{"compound": "Cp/Mo(110)", "system": "1.75 nm² surface supercell", "method": "optB88-vdW//rev-vdW-DF2", "remark": "not checked against measurements; a forced packing, past saturation", "adlayer formation energy per adsorbate at 4.6/nm², with gaseous CH4 and H2 as reference states [eV]": 4.68}
{"compound": "tungsten (110) surface with adsorbed CN", "system": "1.14 nm² surface supercell", "method": "RPBE//rev-vdW-DF2", "Ē_f per adsorbate (θ = 0.9 nm⁻², zero of energy: CH4(g), NH3(g), H2(g)) [eV]": 0.93, "Ē_f per adsorbate (θ = 1.8 nm⁻², zero of energy: CH4(g), NH3(g), H2(g)) [eV]": 0.88, "Ē_f per adsorbate (θ = 2.6 nm⁻², zero of energy: CH4(g), NH3(g), H2(g)) [eV]": 0.93, "Ē_f per adsorbate (θ = 3.5 nm⁻², zero of energy: CH4(g), NH3(g), H2(g)) [eV]": 0.96, "Ē_f per adsorbate (θ = 4.4 nm⁻², zero of energy: CH4(g), NH3(g), H2(g)) [eV]": 1.10, "Ē_f per adsorbate (θ = 5.3 nm⁻², zero of energy: CH4(g), NH3(g), H2(g)) [eV]": 1.21}